formula  case  functional  remark  standard deviation of per-atom Ga 1s binding-energy shifts in the initial-state approximation [eV]  lowest Ga 1s core-electron binding energy (CEBE) shift from the site average in the initial-state picture [eV]  maximum initial-state Ga 1s binding-energy shift relative to the mean over these atoms [eV]
a-InGaZnO4 (cooling rate 270 K/ps)  24 Ga atoms, defect-free quenched configuration #8  DFT-r2SCAN  not checked against measurements; a learned potential made the glass  0.30  -0.52  0.68